Relaxed structures from a DFT study of interstitial La at the perfect screw dislocation in Si (Fd-3m)

They can include metastable forms and reference structures, such as a clean host or a free molecule. Learned potentials proposed many of the starting structures, and made any amorphous part.

The defect in the dipole's cell (LaSi576, net moment 0.7 μB), relaxed in r2SCAN:
577
Lattice="20.3435 -18.8596 1.9249 19.8426 18.8596 -1.9245 0 0 15.3992" pbc="T T T"
Si 28.889 9.819 -0.95
Si 13.283 8.969 -0.71
Si 26.657 9.071 -0.734
Si 13.279 6.612 -0.637
Si 15.504 9.771 -0.562
Si 24.412 13.014 -0.575
Si 17.761 5.873 -0.465
Si 24.432 5.927 -0.527
Si 19.978 6.683 -0.451
Si 19.973 9.038 -0.496
Si 22.193 9.846 -0.535
Si 15.505 12.129 -0.535
Si 22.191 12.204 -0.485
Si 17.723 12.932 -0.451
Si 17.787 3.52 -0.322
Si 17.704 15.286 -0.317
Si 19.914 16.104 -0.292
Si 13.569 -0.456 0.048
Si 26.673 -0.384 0.042
Si 15.733 0.358 -0.032
Si 39.054 0.385 0.004
Si 19.845 18.455 -0.045
Si 32.451 0.325 0.062
Si 5.598 0.442 0.084
Si 30.455 -0.841 0.332
Si 24.644 -3.508 0.395
Si 13.505 -2.814 0.361
Si 5.485 2.786 0.361
Si 34.521 3.475 0.416
Si 26.865 -2.706 0.54
Si 11.32 -3.702 0.647
Si 28.717 0.594 0.614
Si 32.291 2.67 0.581
Si 7.717 3.506 0.609
Si 11.307 -6.021 0.723
Si 7.711 5.88 0.701
Si 29.161 -6.673 0.831
Si 30.006 6.682 0.867
Si 30.018 9.04 0.931
Si 9.054 -6.682 1.048
Si 9.926 6.647 1.045
Si 9.929 9.009 0.961
Si 31.399 -5.959 1.163
Si 31.367 -3.596 1.226
Si 27.749 6.022 1.182
Si 12.169 9.738 1.186
Si 25.542 9.856 1.236
Si 12.204 2.675 1.347
Si 27.685 3.706 1.332
Si 14.412 5.835 1.332
Si 25.545 12.219 1.299
Si 6.765 -2.663 1.38
Si 16.632 6.641 1.434
Si 23.316 6.712 1.407
Si 16.629 8.997 1.379
Si 23.315 9.068 1.374
Si 18.848 9.803 1.427
Si 14.39 12.902 1.384
Si 4.546 -3.484 1.5
Si 33.588 -2.806 1.519
Si 14.426 3.48 1.486
Si 21.098 5.905 1.482
Si 18.844 12.157 1.467
Si 21.06 12.967 1.461
Si 10.288 -0.55 1.606
Si 18.907 2.734 1.637
Si 25.52 2.786 1.56
Si 21.115 3.549 1.618
Si 21.034 15.32 1.603
Si 33.61 -0.462 1.907
Si 23.316 -0.388 1.928
Si 2.193 0.416 1.907
Si 12.408 0.352 1.884
Si 18.977 0.383 1.901
Si 25.478 0.428 1.863
Si 16.775 -0.435 1.952
Si 6.679 -0.339 2.03
Si 35.793 0.36 1.963
Si 19.157 -16.124 2.189
Si 21.368 -15.307 2.206
Si 21.276 -3.545 2.209
Si 16.833 -2.787 2.185
Si 21.348 -12.952 2.336
Si 19.09 -6.704 2.339
Si 21.308 -5.898 2.348
Si 14.621 -3.591 2.291
Si 23.485 -2.729 2.255
Si 35.667 2.705 2.285
Si 4.36 3.574 2.287
Si 16.883 -12.221 2.383
Si 23.567 -12.148 2.409
Si 16.876 -9.863 2.429
Si 23.57 -9.79 2.44
Si 19.099 -9.06 2.383
Si 14.633 -5.945 2.423
Si 14.658 -13.022 2.482
Si 25.801 -6.626 2.508
Si 10.156 -2.773 2.515
Si 12.413 -9.089 2.63
Si 25.791 -8.983 2.573
Si 12.417 -6.74 2.635
Si 28.051 -3.485 2.56
Si 31.142 3.519 2.611
Si 28.039 -5.856 2.691
Si 8.813 2.864 2.655
Si 31.15 5.877 2.72
Si 8.712 0.559 2.935
Si 28.889 9.839 2.91
Si 7.935 -5.863 3.038
Si 28.711 0.665 3.029
Si 11.06 5.842 3.038
Si 32.526 -6.777 3.096
Si 30.262 -2.73 3.115
Si 13.293 8.96 3.146
Si 26.653 9.098 3.146
Si 7.947 -3.495 3.158
Si 28.89 2.96 3.173
Si 11.061 3.477 3.182
Si 13.291 6.609 3.221
Si 26.64 6.749 3.16
Si 24.425 5.942 3.333
Si 15.511 9.768 3.289
Si 22.19 9.84 3.314
Si 15.513 12.124 3.316
Si 24.409 13.001 3.265
Si 34.718 -3.602 3.436
Si 17.755 5.867 3.385
Si 19.974 6.677 3.398
Si 19.97 9.033 3.353
Si 22.188 12.197 3.363
Si 17.729 12.93 3.402
Si 3.398 -2.717 3.482
Si 15.562 2.696 3.474
Si 17.778 3.511 3.527
Si 24.419 3.588 3.475
Si 17.706 15.284 3.534
Si 36.932 -2.794 3.551
Si 22.218 2.769 3.57
Si 19.914 16.103 3.562
Si 3.244 -0.378 3.821
Si 36.927 -0.444 3.83
Si 26.698 -0.336 3.773
Si 15.609 0.355 3.833
Si 22.256 0.419 3.829
Si 19.864 18.452 3.843
Si 13.384 -0.46 3.933
Si 20.078 -0.407 3.856
Si 5.408 0.437 3.898
Si 32.506 0.367 3.87
Si 39.116 0.382 3.858
Si 22.494 -16.094 4.105
Si 18.038 -15.34 4.149
Si 17.949 -3.573 4.127
Si 20.158 -2.758 4.103
Si 30.378 -0.542 4.128
Si 24.639 -3.49 4.237
Si 13.495 -2.804 4.212
Si 5.471 2.794 4.212
Si 18.012 -12.985 4.286
Si 24.688 -12.932 4.336
Si 20.232 -12.179 4.272
Si 20.224 -9.822 4.31
Si 22.447 -9.019 4.35
Si 15.757 -6.726 4.336
Si 22.441 -6.66 4.297
Si 17.975 -5.927 4.258
Si 26.86 -2.671 4.348
Si 34.528 3.492 4.267
Si 15.76 -9.081 4.37
Si 24.665 -5.853 4.388
Si 32.308 2.685 4.416
Si 13.541 -12.23 4.451
Si 26.911 -12.153 4.504
Si 13.541 -9.88 4.51
Si 26.915 -9.798 4.514
Si 11.262 -3.523 4.462
Si 7.657 3.682 4.495
Si 11.268 -5.898 4.56
Si 7.67 6 4.566
Si 29.156 -6.691 4.673
Si 30.012 6.676 4.707
Si 29.145 -9.049 4.755
Si 9.933 9.017 4.809
Si 30.02 9.034 4.776
Si 9.051 -6.66 4.907
Si 9.923 6.66 4.889
Si 31.405 -6.015 4.982
Si 31.403 -3.687 5.014
Si 12.173 9.74 5.034
Si 27.776 5.964 5.05
Si 25.525 9.884 5.095
Si 6.773 -2.694 5.201
Si 12.214 2.646 5.228
Si 27.758 3.618 5.154
Si 14.411 5.825 5.193
Si 16.629 8.995 5.233
Si 23.309 9.073 5.228
Si 25.53 12.235 5.158
Si 14.392 12.899 5.229
Si 4.552 -3.502 5.34
Si 14.434 3.464 5.348
Si 21.091 5.909 5.335
Si 16.632 6.636 5.288
Si 23.306 6.717 5.263
Si 18.85 9.802 5.28
Si 18.848 12.159 5.32
Si 21.066 12.97 5.314
Si 33.592 -2.812 5.356
Si 25.553 2.804 5.393
Si 8.689 0.531 5.456
Si 18.9 2.735 5.49
Si 21.107 3.555 5.475
Si 21.042 15.326 5.453
Si 33.656 -0.453 5.704
Si 6.569 -0.371 5.736
Si 18.971 0.384 5.741
Si 25.586 0.454 5.668
Si 16.782 -0.436 5.764
Si 23.394 -0.374 5.764
Si 2.217 0.414 5.813
Si 35.829 0.355 5.782
Si 12.303 0.322 5.88
Si 19.171 -16.127 6.035
Si 16.829 -2.786 6.029
Si 21.38 -15.314 6.053
Si 14.618 -3.593 6.139
Si 21.283 -3.535 6.06
Si 23.495 -2.718 6.104
Si 35.683 2.695 6.118
Si 4.358 3.572 6.144
Si 21.356 -12.959 6.185
Si 16.887 -12.21 6.234
Si 19.102 -9.052 6.236
Si 19.094 -6.697 6.193
Si 21.313 -5.89 6.199
Si 14.666 -13.012 6.335
Si 23.574 -12.157 6.259
Si 16.881 -9.854 6.281
Si 23.567 -9.801 6.288
Si 25.788 -6.66 6.349
Si 14.635 -5.947 6.265
Si 25.794 -9.021 6.416
Si 12.411 -6.725 6.438
Si 28.01 -3.516 6.376
Si 8.82 2.754 6.363
Si 31.124 3.49 6.445
Si 12.41 -9.081 6.453
Si 28.014 -5.881 6.526
Si 10.166 -2.881 6.508
Si 30.356 -0.585 6.62
Si 31.137 5.859 6.564
Si 10.268 -0.576 6.785
Si 28.888 9.829 6.754
Si 32.53 -6.778 6.938
Si 7.918 -5.857 6.898
Si 30.259 -2.903 6.876
Si 11.043 5.844 6.882
Si 7.917 -3.493 7.037
Si 28.89 2.823 7.036
Si 11.029 3.476 7.004
Si 26.635 6.764 6.98
Si 13.284 8.968 7.001
Si 26.649 9.104 6.982
Si 13.279 6.611 7.07
Si 15.505 9.769 7.141
Si 24.413 13.013 7.13
Si 17.762 5.874 7.239
Si 24.43 5.942 7.18
Si 19.973 9.039 7.208
Si 22.193 9.847 7.17
Si 15.505 12.127 7.167
Si 22.191 12.205 7.218
Si 34.722 -3.606 7.269
Si 3.416 -2.72 7.328
Si 15.581 2.7 7.335
Si 24.439 3.587 7.314
Si 19.979 6.683 7.254
Si 17.723 12.931 7.252
Si 36.93 -2.795 7.4
Si 22.232 2.771 7.415
Si 17.789 3.521 7.385
Si 17.702 15.286 7.384
Si 19.912 16.103 7.41
Si 32.371 0.305 7.582
Si 3.374 -0.378 7.693
Si 20.083 -0.403 7.703
Si 26.593 -0.392 7.658
Si 36.9 -0.447 7.676
Si 15.737 0.36 7.676
Si 22.288 0.419 7.666
Si 39.08 0.383 7.708
Si 19.837 18.453 7.672
Si 13.572 -0.454 7.752
Si 5.597 0.441 7.788
Si 28.682 0.575 7.761
Si 22.491 -16.093 7.967
Si 18.047 -15.341 7.992
Si 17.948 -3.565 7.976
Si 20.16 -2.754 7.953
Si 18.016 -12.988 8.131
Si 20.233 -12.181 8.117
Si 22.438 -6.668 8.146
Si 17.971 -5.921 8.109
Si 24.632 -3.513 8.082
Si 13.508 -2.811 8.063
Si 5.485 2.785 8.063
Si 34.526 3.461 8.092
Si 24.689 -12.933 8.196
Si 20.225 -9.826 8.158
Si 15.756 -9.081 8.221
Si 22.446 -9.023 8.198
Si 15.751 -6.724 8.188
Si 24.66 -5.87 8.232
Si 26.848 -2.707 8.194
Si 32.31 2.631 8.213
Si 13.528 -12.226 8.297
Si 11.322 -3.698 8.348
Si 7.717 3.508 8.31
Si 26.904 -12.137 8.403
Si 13.527 -9.862 8.356
Si 26.908 -9.788 8.39
Si 11.309 -6.016 8.424
Si 7.711 5.882 8.402
Si 29.148 -6.691 8.514
Si 29.143 -9.05 8.605
Si 30.017 6.682 8.55
Si 30.024 9.04 8.627
Si 9.926 6.651 8.746
Si 9.927 9.014 8.661
Si 9.056 -6.675 8.75
Si 31.394 -6.006 8.812
Si 31.393 -3.675 8.849
Si 27.744 3.704 8.937
Si 27.765 6.024 8.876
Si 12.161 9.762 8.888
Si 12.203 2.677 9.049
Si 14.41 5.839 9.039
Si 25.54 9.864 8.953
Si 25.544 12.225 9.01
Si 6.765 -2.662 9.081
Si 16.63 6.644 9.137
Si 23.316 6.715 9.114
Si 16.627 9 9.083
Si 23.316 9.072 9.079
Si 18.846 9.805 9.13
Si 14.382 12.91 9.081
Si 4.546 -3.485 9.204
Si 33.581 -2.842 9.188
Si 25.57 2.806 9.239
Si 14.424 3.483 9.191
Si 21.1 5.906 9.188
Si 18.841 12.16 9.171
Si 21.058 12.968 9.164
Si 10.286 -0.549 9.306
Si 18.914 2.734 9.344
Si 21.124 3.55 9.327
Si 21.03 15.321 9.305
Si 33.526 -0.488 9.451
Si 23.372 -0.376 9.643
Si 35.747 0.331 9.61
Si 2.188 0.414 9.618
Si 12.406 0.354 9.585
Si 18.987 0.385 9.617
Si 25.549 0.449 9.554
Si 16.782 -0.434 9.661
Si 6.678 -0.339 9.733
Si 19.161 -16.127 9.888
Si 21.37 -15.307 9.908
Si 21.287 -3.538 9.91
Si 16.836 -2.786 9.889
Si 21.349 -12.952 10.037
Si 19.095 -6.701 10.04
Si 21.315 -5.894 10.048
Si 14.623 -3.589 9.993
Si 23.501 -2.722 9.954
Si 35.655 2.679 9.963
Si 4.359 3.575 9.989
Si 16.883 -12.223 10.078
Si 23.568 -12.149 10.109
Si 16.878 -9.864 10.128
Si 23.568 -9.791 10.139
Si 19.101 -9.058 10.083
Si 14.636 -5.944 10.124
Si 14.66 -13.033 10.169
Si 25.795 -6.63 10.201
Si 28.029 -3.495 10.225
Si 10.156 -2.771 10.216
Si 28.809 0.569 10.183
Si 31.171 3.5 10.24
Si 12.417 -9.086 10.328
Si 25.789 -8.986 10.271
Si 12.42 -6.738 10.335
Si 28.033 -5.864 10.374
Si 30.763 -0.625 10.426
Si 8.812 2.866 10.356
Si 31.157 5.863 10.4
Si 8.712 0.561 10.635
Si 28.893 9.834 10.606
Si 7.935 -5.861 10.741
Si 30.287 -2.871 10.722
Si 28.94 2.859 10.748
Si 11.059 5.847 10.739
Si 32.508 -6.743 10.797
Si 7.948 -3.493 10.859
Si 11.06 3.482 10.882
Si 13.286 6.625 10.922
Si 26.658 6.72 10.86
Si 13.283 8.983 10.85
Si 26.663 9.08 10.852
Si 24.437 5.936 11.033
Si 15.505 9.778 10.99
Si 22.189 9.841 11.017
Si 15.502 12.136 11.018
Si 24.407 13.005 10.97
Si 34.711 -3.593 11.123
Si 17.754 5.867 11.085
Si 19.972 6.678 11.099
Si 19.969 9.034 11.055
Si 22.187 12.198 11.064
Si 17.721 12.937 11.102
Si 3.396 -2.717 11.185
Si 15.562 2.695 11.173
Si 17.777 3.512 11.227
Si 24.457 3.581 11.165
Si 17.696 15.292 11.235
Si 36.922 -2.789 11.25
Si 22.248 2.767 11.271
Si 19.907 16.106 11.263
Si 26.858 -0.332 11.445
Si 3.243 -0.377 11.526
Si 36.853 -0.44 11.522
Si 15.605 0.354 11.532
Si 22.306 0.418 11.546
Si 32.584 0.393 11.494
Si 19.84 18.455 11.539
Si 13.38 -0.461 11.633
Si 20.113 -0.405 11.565
Si 5.407 0.438 11.602
Si 39.065 0.378 11.562
Si 22.492 -16.095 11.808
Si 18.027 -15.353 11.846
Si 17.958 -3.572 11.828
Si 20.17 -2.756 11.806
Si 24.657 -3.483 11.934
Si 13.493 -2.805 11.911
Si 5.472 2.796 11.913
Si 18.006 -12.994 11.982
Si 24.688 -12.93 12.037
Si 20.227 -12.182 11.971
Si 20.224 -9.824 12.01
Si 22.449 -9.017 12.05
Si 15.76 -6.727 12.036
Si 22.449 -6.656 11.997
Si 17.979 -5.926 11.959
Si 26.891 -2.669 12.041
Si 34.544 3.48 11.962
Si 13.545 -12.239 12.137
Si 15.761 -9.084 12.068
Si 24.677 -5.849 12.088
Si 32.307 2.702 12.083
Si 26.912 -12.148 12.205
Si 13.542 -9.886 12.206
Si 26.915 -9.791 12.214
Si 11.261 -3.525 12.162
Si 7.657 3.685 12.195
Si 11.268 -5.9 12.259
Si 7.671 6.004 12.266
Si 29.149 -6.672 12.372
Si 30.025 6.659 12.387
Si 29.145 -9.036 12.454
Si 9.931 9.029 12.509
Si 30.02 9.023 12.471
Si 9.052 -6.663 12.607
Si 9.923 6.67 12.589
Si 31.384 -5.954 12.689
Si 31.391 -3.601 12.719
Si 27.816 5.883 12.726
Si 12.161 9.778 12.736
Si 27.812 3.497 12.837
Si 25.529 9.875 12.792
Si 6.773 -2.693 12.902
Si 12.212 2.646 12.925
Si 14.408 5.827 12.887
Si 16.627 8.998 12.93
Si 23.312 9.068 12.926
Si 25.532 12.229 12.857
Si 14.383 12.914 12.934
Si 4.551 -3.499 13.042
Si 14.431 3.466 13.044
Si 21.094 5.906 13.032
Si 16.629 6.639 12.985
Si 23.311 6.711 12.96
Si 18.848 9.805 12.978
Si 18.845 12.161 13.017
Si 21.064 12.972 13.012
Si 33.592 -2.814 13.059
La 29.948 0.642 13.081
Si 25.576 2.787 13.096
Si 21.041 15.328 13.149
Si 8.691 0.532 13.155
Si 18.905 2.734 13.184
Si 21.115 3.552 13.166
Si 33.533 -0.472 13.446
Si 6.572 -0.37 13.436
Si 18.971 0.382 13.431
Si 25.715 0.449 13.378
Si 16.781 -0.439 13.457
Si 23.478 -0.376 13.475
Si 2.201 0.415 13.511
Si 35.738 0.355 13.493
Si 12.299 0.322 13.577
Si 19.158 -16.131 13.736
Si 16.829 -2.789 13.727
Si 21.371 -15.317 13.753
Si 14.617 -3.597 13.837
Si 21.299 -3.532 13.761
Si 23.52 -2.719 13.81
Si 35.662 2.696 13.835
Si 4.356 3.574 13.843
Si 21.352 -12.961 13.884
Si 16.883 -12.218 13.932
Si 19.102 -9.054 13.935
Si 19.098 -6.697 13.893
Si 21.32 -5.889 13.9
Si 14.657 -13.019 14.031
Si 23.572 -12.155 13.959
Si 16.878 -9.859 13.98
Si 23.569 -9.798 13.988
Si 14.634 -5.951 13.964
Si 12.411 -9.09 14.15
Si 25.797 -9.015 14.118
Si 12.41 -6.732 14.136
Si 25.795 -6.651 14.054
Si 27.999 -3.5 14.096
Si 8.822 2.755 14.062
Si 28.023 -5.871 14.237
Si 10.165 -2.882 14.207
Si 31.103 3.516 14.205
Si 31.126 5.883 14.271
Si 10.266 -0.577 14.484
Si 7.919 -5.86 14.597
Si 30.231 -2.856 14.598
Si 11.043 5.845 14.578
Si 32.507 -6.727 14.655
Si 7.917 -3.495 14.736
Si 11.03 3.477 14.703
Si 26.649 6.717 14.655
Si 28.869 2.821 14.87
Si 34.711 -3.591 14.99
Si 3.415 -2.717 15.026
Si 15.58 2.698 15.027
Si 24.441 3.573 15.012
Si 36.922 -2.787 15.105
Si 22.23 2.765 15.108
Si 22.286 0.413 15.341
Si 3.374 -0.375 15.384
Si 20.079 -0.407 15.385
Si 36.859 -0.438 15.38
Si 20.16 -2.757 15.648
Si 22.488 -16.092 15.666
Si 18.034 -15.346 15.695
Si 17.947 -3.568 15.672
Si 18.008 -12.991 15.832
Si 20.229 -12.184 15.817
Si 22.442 -6.666 15.848
Si 17.969 -5.924 15.807
Si 24.69 -12.93 15.895
Si 20.224 -9.828 15.858
Si 15.753 -9.084 15.92
Si 22.446 -9.023 15.898
Si 15.748 -6.727 15.886
Si 24.665 -5.866 15.939
Si 13.528 -12.232 16
Si 26.906 -12.132 16.103
Si 13.523 -9.865 16.057
Si 26.912 -9.781 16.092
Si 29.147 -9.037 16.309
